Computed values

Compound, System, Method, Average length of the stretching bonds [angstrom], "k∥ (Cartesian, interatomic, along the bond) [eV/Å²]", Assigned motion's contribution to the vibrational band [%]
α-cristobalite SiO2(101) with 4.9 single silanols per nm², "band of the Si-O stretch of OH bonded to Si (mixed with the bend of OH bonded to Si; motion of the slab's own bonds; the higher in wavenumber of 2 such; 5 modes per cell) at the reacting site before the step B-O-H* + HfCl4 → B-O-HfCl3* + HCl (earlier: BCl3 binds at O-H and loses Cl as HCl, then H2O replaces the grafted group's Cl with OH, releasing HCl (twice)), 1.6 nm² cell", r²SCAN+rVV10, 1.620, 27.8, 51